First-principles data

r²SCAN+rVV10 run on p(2×2)-O on Ru(0001) at a quarter monolayer in hcp hollows, band of the C-H stretch of CH bonded to two C and Pt (4 modes per cell) at the reacting site after the step Pt(MeCp)Me3 → C9H15Pt* + H* (Pt(MeCp)Me3 dissociates at a C-H bond of the ring's methyl), 1.0 nm² per periodic cell (remark: the product may have lower forms) finished: d_avg of the bonds involved in the stretching mode = 1.081 angstrom, bond-projected interatomic force constant in Cartesian coordinates = 34.0 eV/Å²
r²SCAN+rVV10 run on α-cristobalite SiO₂(101) with a single-silanol density of 4.9 nm⁻², band of the C-C stretch of CH bonded to two C and Ru (mixed with the bend of CH bonded to two C and Ru; the higher in wavenumber of 2 such; 2 modes per cell) at the reacting site after the step O-H* + RuCp2 → O-Ru(C5H5)* + CpH, 1.6 nm² per periodic cell (remark: the product may have lower forms) finished: d_avg of the bonds involved in the stretching mode = 1.436 angstrom, bond-projected interatomic force constant in Cartesian coordinates = 27.5 eV/Å², weight of the assigned motion in the band = 80 %
r²SCAN+rVV10 run on bare anatase TiO2(101), band of the Mo-O stretch of O bonded to Mo and two Ti (mixed with the symmetric Mo-O stretch of O bonded to Mo and Ti; one mode per cell) at the reacting site after the step MoO2Cl* → MoO2* + Cl* (earlier: MoO2Cl2 dissociates at its bond to Cl), 1.2 nm² cell (remark: the product may have lower forms) finished: d_avg of the bonds involved in the stretching mode = 1.866 angstrom, bond-projected interatomic force constant in Cartesian coordinates = 19.9 eV/Å²
rev-vdW-DF2 run on amorphous InGaZnO₄ with 6.9 OH/nm², band of the Ti-Cl stretch of Cl bonded to Ti (mixed with the Ti-O stretch of OH bonded to Ga and Ti; the higher in wavenumber of 2 such; one mode per cell) at the reacting site after the step O-H* + TiCl4 → O-TiCl3* + HCl, 1.2 nm² per periodic cell (remark: one small patch, and a learned potential made the glass; the product may have lower forms) finished: d_avg of the bonds involved in the stretching mode = 2.235 angstrom
r²SCAN+rVV10 run on clean Si(001)-(2×1) surface, band of the C-Si stretch of SiH3 bonded to C (mixed with the skeletal bend at C bonded to four Si; one mode per cell) at the reacting site after the step SiH4(g) → SiH3* + H* (at the two atoms of one dimer (bare Si and bare C)), 2.4 nm² per periodic cell (remark: the structure has an imaginary mode, so may not be a minimum; the product may have lower forms) finished: d_avg of the bonds involved in the stretching mode = 1.900 angstrom, bond-projected interatomic force constant in Cartesian coordinates = 11.5 eV/Å², weight of the assigned motion in the band = 38 %
rev-vdW-DF2 run on amorphous HfO₂ with 6.7 F atoms/nm², band of the antisymmetric Hf-O stretch of O bonded to three Hf (mixed with the Hf-F stretch of F bonded to Hf; one mode per cell), 1.2 nm² per periodic cell (remark: one small patch, and a learned potential made the glass) finished: d_avg of the bonds involved in the stretching mode = 2.019 angstrom
r²SCAN+rVV10 run on (11̄02)-oriented α-Al₂O₃ with a hydroxylated surface (4.1 terminal and 4.1 bridging OH sites/nm²), band of the O-H stretch of OH bonded to Al (one mode per cell) at the reacting site before the step O-H* + SiMe3(NMe2) → O-SiMe3* + HNMe2, 1.2 nm² per periodic cell finished: d_avg of the bonds involved in the stretching mode = 0.958 angstrom, bond-projected interatomic force constant in Cartesian coordinates = 51.0 eV/Å²
rev-vdW-DF2 run on NH₂/NH-terminated β-Si₃N₄(0001) (6.0 NH₂ nm⁻², 6.0 NH nm⁻²), band of the symmetric N-H stretch of weakly hydrogen-bonded NH2 bonded to Hf and Si (one mode per cell) at the reacting site before the step N-HfCl2(NH2)* + NH3 → N-HfCl(NH2)2* + HCl (earlier: HfCl4 binds at N-H and loses Cl as HCl, then NH3 replaces the grafted group's Cl with NH2, releasing HCl), 1.5 nm² per periodic cell finished: d_avg of the bonds involved in the stretching mode = 1.022 angstrom
rev-vdW-DF2 run on bare Rh(111), band of the antisymmetric Rh-N stretch of NH2 bonded to two Rh (2 modes per cell) at the reacting site after the step N2H4 → NH2* + NH2* (N2H4 dissociates at its N-N bond), 1.0 nm² cell (remark: the product may have lower forms) finished: d_avg of the bonds involved in the stretching mode = 2.067 angstrom
rev-vdW-DF2 run on wurtzite-phase ZnO(101̄0), clean, band of the antisymmetric Hf-O stretch of O bonded to Hf and three Zn (mixed with the Zn-O stretch of O bonded to Hf and three Zn; one mode per cell) at the reacting site after the step HfCl4 → HfCl3* + Cl*, 1.3 nm² per periodic cell (remark: the product may have lower forms) finished: d_avg of the bonds involved in the stretching mode = 2.026 angstrom